DFT results

formula & space group & theory & G [GPa] & modulus of elasticity in tension [GPa] \\
\hline
ZnNi17O18(SeO3)2 & R-3m & r2SCAN+U & 50 & 134 \\